layered LiCoO2, (11-20)-plane biaxial strain: -1%
functional: BLYP
electron effective mass m*: 1.54 m₀

K2TeOF4 in Cmcm, pressurized to 1.5 GPa
functional: PBE+D3
electron effective mass m*: 1.86 m₀

SiO2 in P6222, under uniaxial strain of -1.5% in the [1-100] direction
functional: DFT-PBE
electron effective mass m*: 0.65 m₀
lab value: SiO2 (amorphous): electron mass 0.5 m_e (film, tunnelling effective mass, thermally grown thin oxide, Fowler-Nordheim tunnelling)

NaAg2PS4 in I-42m
functional: LAK
electron effective mass m*: 0.30 m₀